Computed values

Q: What does r²SCAN+rVV10 give for the AgIn₅ (110) surface (P4/mmm) (slab thickness = 6.9 Å)?
A: The surface energy σ is 0.58 J/m2.

Q: What does r²SCAN give for the BeZnSn₂As₄ (100) surface (I4̄) (slab thickness = 11.4 Å)?
A: The surface energy σ is 0.85 J/m2.